{"formula": "Li2CuRhO4", "sg": "P2/m, no. 10", "case": "Au dopant on a Cu site (Au(Cu)), 1 in 4", "xc": "optB86b-vdW", "N(E) within ~0.4 eV of EF [states/eV per atom]": 0.438, "spin polarization P close to the Fermi level [%]": -13.94, "total spin magnetic moment of the cell [Bohr magnetons]": 3.855, "max. atomic spin moment ms [Bohr magnetons]": 0.513}
{"formula": "WPO5", "sg": "C2/c, no. 15", "case": "S dopant on a P site (S(P)), 1 in 4", "xc": "r²SCAN+SOC", "N(E) within ~0.4 eV of EF [states/eV per atom]": 0.388}